* amorphous HfO2 surface with an OH density of 6.7 nm⁻², reaction [C4H9S]* + HfCp(OMe)3 → OMe* + [C4H9S]Hf(C5H5)(OMe)2 (HfCp(OMe)3 = (cyclopentadienyl)trimethoxohafnium) at a full inhibitor layer of butanethiol (bound by BuSH + OH* → C4H9S* + H2O; 3.3 per nm²), less one molecule per cell,, 1.19 nm² surface unit cell: r²SCAN+rVV10 (remark: not checked against measurements; one patch of a glass that a learned potential made) reaction energy (from the separated reactants to the separated products) 1.22 eV
* bare Cu(110) slab, reaction [C6H6N]* + MoO2Cl2 → Cl* + [C6H6N]MoO2Cl at a full inhibitor layer of aniline (bound by aniline → C6H6N* + ½ H2; 3.7 per nm²), supercell area 1.08 nm², p_gas = 10 Pa: transition-state theory on r²SCAN+rVV10 (remark: not checked against measurements; from a constrained structure, not a true saddle; the top may be a constrained point on the way into the layer; with estimated vibrations) log10 of the net rate per site in s⁻¹, ignoring competing reactions (250 °C) 1.8, log10 of the net rate per site in s⁻¹, ignoring competing reactions (400 °C) 1.3, log10 of the net rate per site in s⁻¹, ignoring competing reactions (550 °C) 1.0